First-principles data

Crystal  Symmetry  System  Theory  Remark  ∫(ρ↑ − ρ↓) dV over the atom's Voronoi cell [electrons]
Si  -  Si self-interstitial adjacent to a Sn substitutional, charge +1, spin 1/2, about Cs symmetry, nucleus: Sn with 5 Si at 2.52 to 2.68 Å, part of the defect, 2.68 Å from the atom with the most spin  PBEsol on HSE06 geometries  this charge is never the stable one  0.015
3C-SiC  F-43m  interstitial C, 3C polytype, charge +1, spin 1/2, about D2 symmetry, nucleus: Si with 4 C at 1.83 to 1.87 Å, 1.83 Å from the atom with the most spin, mean of 4 alike  r²SCAN on HSE06 geometries  -  0.026
monoclinic HfO2  P2_1/c  Cu at an interstitial site, charge +2, spin 1/2, about Ci symmetry, nucleus: Cu with 4 O at 1.90 to 1.91 Å and 2 Hf at 2.55 Å, part of the defect and with the most spin  PBEsol on HSE06 geometries  -  0.510